HSE06 on r2SCAN geometries run on amorphous phase of In-Ga-Zn-O with 1:3:6 cation stoichiometry, Zn atom (bonded to 4 O; 2.60 Å from the defect) at interstitial H (charge -1; as a hydroxyl; nearest metals Zn at 2.5 Å, Zn at 2.5 Å, Zn at 2.6 Å, Zn at 2.8 Å and Zn at 3.0 Å) (remark: such values missed their lab check; a learned potential made the glass; it may ionize in a larger cell; metals trap two of the electrons, and in HSE06 such forms are almost never as stable as charge +1) finished: C_Q (e²qQ/h) of ⁶⁷Zn = 32.3 MHz
DFT-r2SCAN run on amorphous phase of In-Ga-Zn-O with 1:1:2 cation stoichiometry, Zn atom (bonded to 4 O at 1.91 to 2.09 Å), non-defective cell, melt-quench realization 5 (remark: such values missed their lab check; a learned potential made the glass) finished: C_Q (e²qQ/h) of ⁶⁷Zn = -21.8 MHz, asymmetry parameter of the nuclear quadrupole interaction = 0.45
DFT-r2SCAN run on InGaZnO4 (amorphous, quench rate = 270 K/ps), Zn atom (bonded to 4 O; 2.55 Å from the defect) at an O vacancy holding one H (charge -1; as H on metal; the missing O was bonded to 1 In, 1 Ga and 2 Zn; nearest metals Ga at 1.9 Å, Zn at 2.1 Å, In at 2.3 Å, Ga at 2.4 Å and Zn at 2.5 Å) (remark: such values missed their lab check; a learned potential made the glass; metals trap two of the electrons, and in HSE06 such forms are almost never as stable as charge +1; the sign means little, as η is near 1) finished: C_Q (e²qQ/h) of ⁶⁷Zn = -45.9 MHz, asymmetry parameter of the nuclear quadrupole interaction = 0.99
DFT-r2SCAN run on amorphous phase of In-Ga-Zn-O with 2:1:2 cation stoichiometry, Zn atom (bonded to 4 O; 2.68 Å from the defect) at interstitial H (charge -1; as a hydroxyl; nearest metals Ga at 2.5 Å, Ga at 2.6 Å, Zn at 2.7 Å, Zn at 2.7 Å and Zn at 3.0 Å) (remark: such values missed their lab check; a learned potential made the glass; it may ionize in a larger cell; metals trap two of the electrons, and in HSE06 such forms are almost never as stable as charge +1; includes a lasting rearrangement of the glass) finished: C_Q (e²qQ/h) of ⁶⁷Zn = 14.1 MHz, asymmetry parameter of the nuclear quadrupole interaction = 0.73
HSE06 on r2SCAN geometries run on amorphous phase of In-Ga-Zn-O with 3:1:2 cation stoichiometry, Zn atom (bonded to 4 O; 3.18 Å from the defect) at interstitial H (charge -1; as H on metal; nearest metals Zn at 1.7 Å, In at 1.9 Å, Ga at 2.4 Å, Zn at 3.2 Å and In at 3.3 Å) (remark: such values missed their lab check; a learned potential made the glass; usually not the lowest form at this charge) finished: C_Q (e²qQ/h) of ⁶⁷Zn = 25.1 MHz
LAK on r2SCAN geometries run on amorphous In-Zn oxide (In:Zn = 1:5), Zn atom (bonded to 4 O; 3.92 Å from the defect) at an O vacancy (charge +2; the missing O was bonded to 4 Zn; nearest metals Zn at 2.1 Å, Zn at 2.5 Å, Zn at 2.6 Å, Zn at 2.7 Å and Zn at 3.7 Å) (remark: such values missed their lab check; a learned potential made the glass; includes a lasting rearrangement of the glass) finished: C_Q (e²qQ/h) of ⁶⁷Zn = -20.1 MHz
HSE06 on r2SCAN geometries run on amorphous phase of In-Ga-Zn-O with 2:1:1 cation stoichiometry, Zn atom (bonded to 4 O at 1.93 to 2.02 Å), non-defective cell, melt-quench realization 2 (remark: such values missed their lab check; a learned potential made the glass) finished: C_Q (e²qQ/h) of ⁶⁷Zn = -17.8 MHz
HSE06 on r2SCAN geometries run on amorphous phase of In-Ga-Zn-O with 1:1:4 cation stoichiometry, Zn atom (bonded to 4 O; to 5 O without the defect; 2.35 Å from the defect) at an O vacancy holding one H (charge -1; as H on metal; the missing O was bonded to 1 In, 1 Ga and 1 Zn; nearest metals Ga at 2.0 Å, In at 2.1 Å, Zn at 2.4 Å, In at 3.2 Å and Zn at 3.5 Å) (remark: such values missed their lab check; a learned potential made the glass; it may ionize in a larger cell; metals trap two of the electrons, and in HSE06 such forms are almost never as stable as charge +1; the sign means little, as η is near 1) finished: C_Q (e²qQ/h) of ⁶⁷Zn = -16.7 MHz
LAK on r2SCAN geometries run on amorphous phase of In-Ga-Zn-O with 10:1:1 cation stoichiometry, Zn atom (neighbours O at 2.05, 2.11, 2.12, 2.17 and 2.23 Å; H at 1.82 Å; nearest metal In at 2.89 Å; 1.82 Å from the defect) at interstitial H (charge -1; as H on metal; nearest metals Zn at 1.8 Å, In at 2.0 Å, In at 2.1 Å, Zn at 3.2 Å and In at 3.3 Å) (remark: such values missed their lab check; a learned potential made the glass; usually not the lowest form at this charge) finished: C_Q (e²qQ/h) of ⁶⁷Zn = 9.8 MHz, asymmetry parameter of the nuclear quadrupole interaction = 0.34
DFT-r2SCAN run on amorphous indium-zinc oxide (1:3 In:Zn), Zn atom (bonded to 4 O at 1.97 to 1.98 Å), non-defective cell, melt-quench realization 1 (remark: such values missed their lab check; a learned potential made the glass) finished: C_Q (e²qQ/h) of ⁶⁷Zn = 18.0 MHz, asymmetry parameter of the nuclear quadrupole interaction = 0.67
HSE06 on r2SCAN geometries run on amorphous gallium-zinc oxide (1:1 Ga:Zn), Zn atom (bonded to 4 O; 3.78 Å from the defect) at an O vacancy holding one H (charge -1; as H on metal; the missing O was bonded to 2 Ga and 2 Zn; nearest metals Ga at 1.3 Å, Zn at 1.8 Å, Zn at 2.1 Å, Zn at 3.2 Å and Zn at 3.4 Å) (remark: such values missed their lab check; a learned potential made the glass; metals trap two of the electrons, and in HSE06 such forms are almost never as stable as charge +1) finished: C_Q (e²qQ/h) of ⁶⁷Zn = 17.3 MHz
r2SCAN with semicore states run on amorphous phase of In-Ga-Zn-O with 3:2:1 cation stoichiometry, Zn atom (bonded to 5 O at 1.99 to 2.15 Å), non-defective cell, melt-quench realization 1 (remark: such values missed their lab check; a learned potential made the glass) finished: C_Q (e²qQ/h) of ⁶⁷Zn = 17.9 MHz